Ge (Fd-3m), Si replacing Ge at a full screw dislocation, Burgers vector 1/2⟨110⟩, line along ⟨110⟩, core structure: glide set, reconstructed with a double period, one defect per 16.1 Å of line
functional: r²SCAN
shortest interatomic distance to Si at the core in charge state 0: 2.37 Å
Löwdin atomic charge of Si at the dislocation core (defect charge state 0): 0.14 e
lowest-energy site to core center distance (q = 0): 4.3 Å
excess Voronoi volume, in the undecorated dislocation core, of the lowest-energy site for defect charge 0: -3.3 %

SiC (F-43m), Si_C substitutional defect at a 90° Shockley partial with C core, Burgers vector 1/6⟨112⟩, line along ⟨110⟩, glide plane (111), core structure: glide set, with the double-period reconstruction, one defect per 12.3 Å of line
functional: r²SCAN
shortest interatomic distance from Si in the bulk crystal (charge state 0): 2.15 Å
Löwdin charge of Si in the bulk, charge state 0: -0.18 e
relaxation volume in the bulk, charge state 0: 15.8 Å^3